Simulation summary

Task: estimate the rev-vdW-DF2//r2SCAN+rVV10 result for the reaction Ru(cymene)(chd) → Ru(chd)* + cymene* (Ru(cymene)(chd) = (1,3-cyclohexadiene)(p-cymene)ruthenium) at a full inhibitor layer of bis(dimethylamino)dimethylsilane (bound by SiMe2(NMe2)2 → SiC4H12N* + C2H6N*; 1.1 per nm²), less one molecule per cell, on clean (100) surface of TiN (A = 1.78 nm² per cell) (remark: not checked against measurements).
Answer: reaction energy from the separated reactants to the adsorbed products -1.44 eV

Task: estimate the rev-vdW-DF2//r2SCAN+rVV10 result for the reaction [C3H4F3S]* + MoO2Cl2 → Cl* + [C3H4F3S]MoO2Cl at a full inhibitor layer of CF3C2H4SH (bound by CF3C2H4SH → C3H4SF3* + ½ H2; 5.9 per nm²) on clean molybdenum (110) surface (A = 1.54 nm² per cell) (remark: not checked against measurements).
Answer: reaction energy from the separated reactants to the separated products 0.80 eV

Task: estimate the rev-vdW-DF2//r2SCAN+rVV10 result for the reaction O-[C3H9Si]* + AlH3(NMe3) → O-AlH2(NMe3)* + [C3H9Si]H (AlH3(NMe3) = trihydrido(trimethylamine)aluminium) at a full inhibitor layer of (dimethylamino)trimethylsilane (bound by SiMe3(NMe2) + H* → SiC3H9* + C2H7N; 0.7 per nm²) on SiOCH model surface of methylated a-SiO2 (2.8 Si-CH3/nm², 1.4 OH/nm²) (A = 1.45 nm² per cell) (remark: not checked against measurements; one patch of a glass that a learned potential made; the slab may have a lower form).
Answer: reaction energy from the separated reactants to the adsorbed products -0.88 eV and reaction energy from the separated reactants to the separated products -0.61 eV

Task: estimate the r2SCAN+rVV10 result for the reaction MoCl5 → MoCl4* + Cl* at a full inhibitor layer of acetylacetone (enol) (bound by Hacac + OH* → C5H7O2* + H2O; 3.3 per nm²) on OH-terminated amorphous HfO2 (6.7 OH nm⁻²) (A = 1.19 nm² per cell) (remark: not checked against measurements; in the adsorbed product the ligand only bridges to the surface; one patch of a glass that a learned potential made).
Answer: reaction energy from the separated reactants to the adsorbed products 0.23 eV

Q: What does HSE06-D3(BJ)//r2SCAN+rVV10 give for the reaction C6H11O* + H* → C6H12O at a full inhibitor layer of 3-hexyne (bound by hexyne + H* → C6H11*; 2.8 per nm²) on OH-terminated wz-CoO(0001), 5.7 bridge-bonded OH per nm², a model for cobalt's native oxide (A = 1.40 nm² per cell) (remark: r2SCAN+rVV10 missed its lab check on layers' densities and losses)?
A: The ΔE_rxn (adsorbed products) is 1.71 eV, the reaction energy including product desorption is 2.61 eV and the desorption energy of the gaseous by-product is 0.91 eV.

Task: estimate the optB88-vdW//r2SCAN+rVV10 result for the reaction [C6H6N]* + MoO2Cl2 → Cl* + [C6H6N]MoO2Cl at a full inhibitor layer of aniline (bound by aniline + OH* → C6H6N* + H2O; 3.3 per nm²) on (0001)-oriented hexagonal La2O3 with a hydroxyl-terminated surface carrying 10.0 OH sites per nm² (A = 1.20 nm² per cell) (remark: not checked against measurements; other bonds change too; the slab has a lower form; the surface has many forms, and lower ones may exist).
Answer: reaction energy from the separated reactants to the adsorbed products -1.71 eV

Q: What does rev-vdW-DF2//r2SCAN+rVV10 give for the reaction [C4H9S]* + AlEt3 → Et* + [C4H9S]AlEt2 (AlEt3 = triethylaluminium) at a full inhibitor layer of butanethiol (bound by BuSH → C4H9S* + ½ H2; 6.1 per nm²) on bare Cu(111) (1.48 nm² cell) (remark: not checked against measurements; a surface atom is drawn up, over an unknown barrier)?
A: The reaction energy from the separated reactants to the adsorbed products is 1.20 eV and the reaction energy from the separated reactants to the separated products is 1.78 eV.

Task: estimate the HSE06-D3(BJ)//r2SCAN+rVV10 result for the reaction [C4H9S]* + Ru(tmm)(CO)3 → [C4H9S]Ru(tmm)(CO)2* + CO (Ru(tmm)(CO)3 = tricarbonyl(trimethylenemethane)ruthenium) at a full inhibitor layer of butanethiol (bound by BuSH + OH* → C4H9S* + H2O; 4.1 per nm²) on amorphous MoO3 with 4.1 × 10¹⁴ OH/cm² (model of Mo native oxide) (A = 1.46 nm² per cell) (remark: not checked against measurements; its electronic state is in doubt; one patch of a glass that a learned potential made).
Answer: reaction energy from the separated reactants to the adsorbed products 1.13 eV and reaction energy from the separated reactants to the separated products 1.29 eV

Task: estimate the r2SCAN+rVV10 result for the reaction MoH2(PhEt)* + H2 → MoH2(H2)* + PhEt on Si(100)-(2×1), with one H on each dimer atom, carrying the product of Mo(PhEt)2 → Mo(PhEt)* + PhEt (with further changes of bonds) (1.18 nm² cell) (remark: not checked against measurements; a structure isn't fully relaxed; the precursor's own reaction is doubtful).
Answer: reaction energy from the separated reactants to the separated products 2.79 eV

Q: What does HSE06-D3(BJ)//r2SCAN+rVV10 give for the reaction Hf(NMe2)4 → Hf(NMe2)3* + NMe2* (Hf(NMe2)4 = tetrakis(dimethylamido)hafnium) at a full inhibitor layer of aniline (bound by aniline → aniline*; 0.9 per nm²) on amorphous Al2O3 with a surface F density of 7.2 nm⁻² (A = 1.11 nm² per cell) (remark: not checked against measurements; in the adsorbed product the ligand only bridges to the surface; one patch of a glass that a learned potential made; the slab has a lower form)?
A: The reaction energy from the separated reactants to the adsorbed products is -1.86 eV.

Task: estimate the HSE06-D3(BJ)//r2SCAN+rVV10 result for the reaction MoCl5 → MoCl5* (in which the surface's Si-Ge bond parts) on Si0.5Ge0.5(100)(2×1) at 1 ML H coverage (one H on each dimer atom) (A = 1.22 nm² per cell) (remark: not checked against measurements; one random arrangement of the alloy; other bonds change too).
Answer: reaction energy from the separated reactants to the adsorbed products -0.99 eV

Task: estimate the RPBE//r2SCAN+rVV10 result for the reaction Ta(NMe2)5 → C10H29N5Ta* + H* (by C-H scission; Ta(NMe2)5 = pentakis(dimethylamido)tantalum) on disordered RuO2/Ru(0001) with 3.8 OH nm⁻², a stand-in for ruthenium's native oxide (A = 1.57 nm² per cell) (remark: not checked against measurements; its electronic state is in doubt; one patch of a glass that a learned potential made; other bonds change too).
Answer: reaction energy from the separated reactants to the adsorbed products 1.42 eV

Q: What does r2SCAN+rVV10 give for the reaction WF6 → WF5* + F* at a full inhibitor layer of bis(dimethylamino)dimethylsilane (bound by SiMe2(NMe2)2 → SiC4H12N* + C2H6N*; 1.3 per nm²), less one molecule per cell, on clean tungsten (110) surface (A = 1.48 nm² per cell) (remark: not checked against measurements; other bonds change too)?
A: The reaction energy from the separated reactants to the adsorbed products is -4.53 eV.

Q: What does optB88-vdW//r2SCAN+rVV10 give for the reaction CoCp(CO)2 → Co(C5H5)(CO)* + CO* (CoCp(CO)2 = dicarbonyl(cyclopentadienyl)cobalt) at a full inhibitor layer of (dimethylamino)trimethylsilane (bound by SiMe3(NMe2) → SiC5H14N* + ½ H2; 2.0 per nm²) on clean cobalt (0001) surface (A = 1.47 nm² per cell) (remark: not checked against measurements)?
A: The reaction energy from the separated reactants to the adsorbed products is -1.77 eV.

Q: What does r2SCAN+rVV10 give for the reaction HfCp(NMe2)3 → C11H22HfN3* + H* (by C-H scission; HfCp(NMe2)3 = (cyclopentadienyl)tris(dimethylamido)hafnium) at a full inhibitor layer of butyltrihydroxysilane (bound by Si(nBu)(OH)3 → SiC4H11O3* + ½ H2; 5.1 per nm²), less one molecule per cell, on bare Ru(0001) (1.57 nm² cell) (remark: not checked against measurements; a product has no bond to the surface, and might desorb; the reference layer relaxed to a lower form)?
A: The reaction energy from the separated reactants to the adsorbed products is 0.45 eV.

Q: What does r2SCAN+rVV10 give for the reaction N-H* + RuCp2 → N-Ru(C5H5)* + CpH (RuCp2 = bis(cyclopentadienyl)ruthenium) on β-Si3N4(0001) with 6.0 Cl and 6.0 NH per nm² (1.50 nm² cell) (remark: not checked against measurements)?
A: The reaction energy from the separated reactants to the separated products is 3.15 eV.

Task: estimate the RPBE//r2SCAN+rVV10 result for the reaction Hf(NMe2)4 → HfC6H18N3* + C2H5N* + H* (in which further bonds part too; Hf(NMe2)4 = tetrakis(dimethylamido)hafnium) on bare Ta(110) (1.23 nm² cell) (remark: not checked against measurements).
Answer: reaction energy from the separated reactants to the adsorbed products -1.75 eV

Q: What does ωB97M-V//r2SCAN+rVV10 give for the reaction O-H* + HfCp(NMe2)3 → O-Hf(NMe2)3* + CpH (HfCp(NMe2)3 = (cyclopentadienyl)tris(dimethylamido)hafnium) on 4H-SiC(0001) with each outermost Si atom capped by a single OH (A = 0.98 nm² per cell) (remark: not checked against measurements; on the hexagonally stacked one of this polytype's two terraces; other bonds change too)?
A: The reaction energy from the separated reactants to the separated products is -1.22 eV.

Task: estimate the rev-vdW-DF2//r2SCAN+rVV10 result for the reaction Si2H6 → SiH3* + SiH3* on bare Ge(100), with buckled dimers (p(2×2)) (1.28 nm² cell) (remark: not checked against measurements).
Answer: reaction energy from the separated reactants to the adsorbed products -1.42 eV